## (001)-oriented CaTiF5 surface in C2/c, No. 15, terminated by a half layer of CaF over F, from the bulk band edges
r²SCAN+U results
VBM depth below vacuum: 5.91 eV

## (11-20)-oriented Cs3(B12H12)Cl surface in R-3m, No. 166, terminated by a half layer of Cs over 2 H, from the bulk band edges
HSE06 results
VBM depth below vacuum: 6.18 eV

## SrGa2As2 in P2/m, (001) surface, ending in SrGa over As, from the bulk band edges
r2SCAN results
VBM depth below vacuum: 3.31 eV

## AgInSeS in Cc, (11-1) surface, ending in S over In, from the bulk band edges
HSE06 results
VBM depth below vacuum: 6.29 eV